DFT results

According to DFT-PBEsol, NbLaN₂Br₂ (Pmm2) (remark: doubtful: it includes the strain energy of another functional's geometry) has a formation energy of -1.42 eV/atom. According to DFT-PBEsol, Si3N2O3 (Cmc21) (on the lattice of Ge3N2O3) has an electron effective mass of 0.47 m_e. According to LDA (VWN), RuSi (P2₁3) (keeping the CoSi lattice) has a calculated band gap of 0.20 eV. According to DFT (r2SCAN), Al₂B₃As₅ (R3m) has a hole mass (harmonic mean over directions) of 0.307 m_e. At the PET-MAD-S 1.6 (machine-learned potential) level, Ga3Al4PAs6 (Cm) (+1% biaxial strain in the (100) plane) shows an energy relative to the unstrained cell of 2.078 meV/atom and a mean in-plane stress, positive in tension of 1.468 GPa. At the MACE-MPA-0+D3(BJ) (machine-learned potential) level, Zn₂CdMg₃S₆ (P3m1) shows a bulk modulus of 65 GPa. According to PBE+U, Gd₂GeAs₂ (Ibam) has a formation energy of -0.83 eV/atom. At the SevenNet-0 (machine-learned potential) level, ScGaCu₂O₄ (P-3m1) shows a bulk modulus of 136 GPa. According to rev-vdW-DF2, Ga2NCl (P-6m2) (at 2 GPa) has a lattice constant a of 3.232 Å, a lattice constant c of 16.68 Å, a density of 4.159 g/cm³, a mean distance to the nearest neighbour of 2.209 Å, a shortest distance from Cl to its first shell of neighbours of 2.552 Å and a longest distance from Cl to its first shell of neighbours of 2.552 Å. At the rigid-ion Morse (force field) level, TiNi₄GeO₈ (F-43m) (+1.5% (111) biaxial strain) shows an energy relative to the unstrained cell of 5.047 meV/atom and a mean in-plane stress, positive in tension of 5.072 GPa. At the DFT-PBE level, Ti2CN (P-3m1) shows a density of states within about 0.2 eV of the Fermi level of 0.437 states/eV per atom and a mean Fermi velocity of 3.608 10⁵ m/s. At the DFT-PBEsol level, GaMo₄Se₈ (F-43m) (-0.5% (111) biaxial strain) shows a magnetic moment of 0.07 μB/atom. According to DFT-PBEsol, Sn₁₁Ga (Cm) has a formation energy of -0.02 eV/atom. At the SevenNet-l3i5 (machine-learned potential) level, CoLi₂Cl₄ (Cmmm) (uniaxially strained by +1.5% along [010], zero transverse strain) shows an energy relative to the unstrained cell of 0.456 meV/atom and a uniaxial stress, positive in tension of 0.491 GPa. According to PET-MAD-S 1.6 (machine-learned potential), Y3Sc2GaN6 (Cm) has a volume of 12.8 Å³/atom. According to DFT-PBE, PtCoRuSi₆ (Cmmm) has a volume of 14.7 Å³/atom.